First-principles data

1. InGaZnO4 in the amorphous phase, Ga atom (with a share of the trapped electrons; neighbours O at 1.84, 1.91 and 1.91 Å; nearest metal In at 2.64 Å; 1.71 Å from the defect) at an O vacancy with one H 2.2 Å away (charge -1; as H on metal; the missing O was bonded to 1 In, 1 Ga and 1 Zn; the metals nearest to the vacant site are In at 1.6 Å, Ga at 1.7 Å, Zn at 2.5 Å, Zn at 2.7 Å and Ga at 3.7 Å): r²SCAN (remark: not checked against measurements; a learned potential made the glass; metals trap two of the electrons, and in HSE06 such forms are almost never as stable as charge +1; without the cell's charged background, about 0.2 eV higher per unit of positive charge; with the core hole its sign may differ) initial-state Ga 1s binding-energy shift (relative to its element's mean in the defect-free film) 0.35 eV, initial-state Ga 1s binding-energy shift (relative to the same atom without the defect) 0.27 eV